DFT results

SnGe$_{3}$Se$_{3}$Te (space group R3m) was studied in r²SCAN, where its length of lattice vector a equals 4.060 Å and its c lattice constant equals 43.55 Å.
Cd substituting for Zn in Zn4SnGeO8 (space group I-4m2) (1 in 8) was studied in PBEsol, where its length of lattice vector a equals 6.074 Å, its c lattice constant equals 8.553 Å, its mean dopant-site bond length (CN = 6) equals 2.248 Å and its ΔV$_{atom}$/V$_{atom}$ equals 2.544 %.
Within r²SCAN, Ge$_{\mathrm{Zn}}$ in ZnO (space group F-43m) (1 out of 16) is found to have a length of lattice vector a of 4.587 Å, a mean dopant-site bond length (CN = 4) of 1.941 Å and a ΔV$_{atom}$/V$_{atom}$ of 1.610 %.
Within r²SCAN, Bi$_{\mathrm{Si}}$ (site 2 of 2) in Mg$_{3}$FeAl$_{9}$Si$_{5}$ (space group P31m) (1 out of 15) is found to have a length of lattice vector a of 6.633 Å, a c lattice constant of 7.893 Å, a mean dopant-site bond length (CN = 9) of 2.936 Å and a ΔV$_{atom}$/V$_{atom}$ of 2.071 %.
Ge$_{\mathrm{Si}}$ in Hf$_{2}$CSi (space group P6$_{3}$/mmc) (1 out of 8) was studied in r²SCAN, where its length of lattice vector a equals 3.277 Å, its c lattice constant equals 13.33 Å, its mean dopant-site bond length (CN = 6) equals 2.817 Å and its ΔV$_{atom}$/V$_{atom}$ equals 0.301 %.
Bi$_{\mathrm{Se}}$ in TeSeF (space group P-1) (1 out of 12) was studied in rVV10, where its length of lattice vector a equals 3.803 Å, its length of lattice vector b equals 6.091 Å, its c lattice constant equals 6.912 Å, its mean dopant-site bond length (CN = 2) equals 2.432 Å and its ΔV$_{atom}$/V$_{atom}$ equals 2.031 %.
Within r²SCAN, TaMo$_{15}$ (space group Pm-3m) is found to have a length of lattice vector a of 6.318 Å.
Mg$_{3}$VRh$_{4}$ (space group R-3m) was studied in r²SCAN, where its length of lattice vector a equals 4.336 Å, its c lattice constant equals 21.08 Å, its density equals 7.773 g cm⁻³, its avg. NN distance r$_{NN}$ equals 2.578 Å and its smallest interatomic separation equals 2.511 Å.
Mg7Au (space group Fm-3m) was studied in r²SCAN, where its length of lattice vector a equals 8.722 Å.
S$_{\mathrm{P}}$ (site 1 of 5) in Ga$_{6}$Al$_{2}$P$_{5}$Sb$_{3}$ (space group R3m) (6.67% S doping) was studied in r²SCAN, where its length of lattice vector a equals 4.066 Å, its c lattice constant equals 79.16 Å, its mean dopant-site bond length (CN = 4) equals 2.519 Å and its ΔV$_{atom}$/V$_{atom}$ equals 0.645 %.
Within r2SCAN+rVV10, WMo$_{3}$SSe$_{7}$ (space group P3m1) is found to have a length of lattice vector a of 3.287 Å and a c lattice constant of 26.05 Å.
Within r²SCAN, ZrCr$_{6}$Ge$_{6}$ (space group P6/mmm) is found to have a length of lattice vector a of 5.016 Å and a c lattice constant of 8.235 Å.